DFT results

vdW-DF-C09 run on K6CuSi2O8 [P-1], P substituting for O (site 4 of 4), 1 in 16 (remark: doubtful: it includes the strain energy of another functional's geometry) finished: substitution energy = 6.26 eV
PET-OMAD-S (machine-learned potential) run on tetragonal MnTaTi2 [P4/mmm, no. 123], molybdenum atom occupying a titanium lattice site (Mo_Ti), 1 in 16 finished: substitution energy = 0.15 eV
r2SCAN+D3(BJ)-ATM run on breyite (CaO3Si), indium atom occupying a calcium lattice site (In_Ca) (site 3 of 3), 1 in 6 finished: substitution energy = 5.43 eV
r2SCAN run on orthorhombic O4ScV [Cmcm, no. 63], tin atom occupying a vanadium lattice site (Sn_V), 1 in 6 finished: substitution energy = 6.73 eV
HSE06 run on tetragonal ordered Zr0.5Ti0.5IrCoZn [P-4m2, no. 115], tantalum atom occupying a zirconium lattice site (Ta_Zr), 1 in 4 (remark: doubtful: it includes the strain energy of another functional's geometry) finished: substitution energy = 0.60 eV
r2SCAN+SOC run on tetragonal Ag2BeS4Si [I-4, no. 82], indium atom occupying a silicon lattice site (In_Si), 1 in 5 finished: substitution energy = 1.31 eV
PBEsol run on CaCoGa4 [P21/m], Ni substituting for Co, 1 in 4 finished: substitution energy = -0.48 eV
HSE06 run on tetragonal MoSi8VW2 [P4/mmm, no. 123], antimony atom occupying a silicon lattice site (Sb_Si) (next to 5 Si, 4 V and 1 W), 1 in 32 finished: substitution energy = 1.68 eV